Calculated properties

| compound | space group | system | theory | remark | result | measured |
|---|---|---|---|---|---|---|
| PbSeO3 | P21/m | (001) surface, 19.2 Å film | PW91 | doubtful: it includes the strain energy of another functional's geometry | specific surface energy 0.08 J m⁻² | - |
| Pb | - | (0001) thin film, ~12 Å thick, outermost Pb replaced by In | DFT (PBEsol) | doubtful | electronic density of states near the Fermi level (within about 0.2 eV) 0.689 states/eV per atom | - |
| rocksalt LiBr | - | (0 0 1) surface plane, 10.8 Å thin film | revPBE+D3(BJ) | - | specific surface energy 0.43 J m⁻² | - |
| AlGaN2 | P3m1, trigonal | (11-20) surface plane, 7.9 Å thin film | DFT (LDA) | - | calculated lowest direct band-gap energy E_dir 1.991 eV | - |
| Ga2AsCl | Pmn21, orthorhombic | - | PET-OMAD-S (machine-learned potential) | - | mean atomic volume 21.0 A^3/atom | - |
| SnGeO4 | I-4m2, tetragonal | Bi_Sn, substituted fraction x = 1/5 | WC | doubtful: the moment doesn't fit the electron count, so bands are partly filled on this k-mesh | net spin magnetic moment per cell 0.594 μ_B; largest local spin magnetic moment μ_spin 0.090 μ_B | - |
| CaCdZnSb2 | P3m1 | - | DFT (PBEsol) | - | mean atomic volume 26.5 A^3/atom | - |
| VTiO4 | P-421m, tetragonal | (1 0 0) surface plane, 6.8 Å thin film | DFT (PBEsol) | - | magnetic moment per atom 0.16 μB/atom | - |
| GaAlSc4N6 | Cmmm, orthorhombic | - | DFT (PBEsol) | - | mean atomic volume 10.5 A^3/atom | - |
| Sn2Ge2SeTe3 | Cm, monoclinic | (0 1 0) surface plane, 10.8 Å thin film | RPBE | - | valence band maximum below the vacuum level 4.45 eV | - |
| GeBiSbTe4 | Cm, monoclinic | - | DFT (r2SCAN) | - | calculated lowest direct band-gap energy E_dir 0.369 eV | GeBiSbTe4 (trigonal, R-3m): band gap 0.2 eV |
| YInGe2O7 | C2 | - | MACE-MPA-0 (machine-learned potential) | - | mean atomic volume 13.9 A^3/atom | - |
| HgSn3SeTe3 | Amm2, orthorhombic | - | DFT (PBEsol) | - | mean atomic volume 29.8 A^3/atom | - |
| Al2GaIn2P5 | Cm, monoclinic | (0 1 0) surface plane, 4.0 Å thin film | HSE06@PBE | - | EA 3.42 eV | - |
| OsMo | P-6m2, hexagonal | - | PET-OMAD-S (machine-learned potential) | - | ΔEf 0.07 eV/atom | - |
| SnCd4SiO8 | F-43m, cubic | - | DFT (r2SCAN) | doubtful: it includes the strain energy of another functional's geometry | excess enthalpy over a mechanical mixture of Fd-3m Cd2SnO4 and Fd-3m Cd2SiO4 16.68 meV atom⁻¹ | - |
| AlSb | Cmcm | (100) surface, 5.5 Å film | DFT (r2SCAN) | - | specific surface energy 0.30 J m⁻² | - |
| ScLiO2 | I41/amd, tetragonal | neutral V_O, 32 atoms/cell | HSE03 | - | calculated largest Eg near the Fermi energy 3.310 eV; calculated E_LUMO − E_HOMO 1.643 eV | - |
| Al2Ni | - | (001) thin film, ~12 Å thick ({001} of the parent tetragonal lattice), outermost Al replaced by Ge | DFT (PBE) | doubtful | electronic density of states near the Fermi level (within about 0.2 eV) 0.397 states/eV per atom | - |
| Zn17La2 | R-3m, rhombohedral | Zr_La, substituted fraction x = 1/4 | DFT (PBEsol) | - | substitution energy E_sub 1.16 eV | - |
| LiSbO2 | P4mm, tetragonal | 2D sheet, number of layers: 1 | rVV10 | - | direction-averaged hole mass mh (harmonic mean) 0.725 mₑ | - |
| orthorhombic InAgS2 | - | (0 1 0) surface plane, 8.2 Å thin film | PET-MAD-S 1.6+D3(BJ) (machine-learned potential) | - | specific surface energy 0.52 J m⁻² | - |
| LaOH | P4/nmm | - | vdW-DF-cx | - | calculated band gap 2.29 eV | - |
| rhombohedral BN | - | 2D sheet, thickness of 4 layers | hybrid DFT (HSE06) | doubtful | EA 0.91 eV | BN (cubic, F-43m): electron affinity -0.3 eV |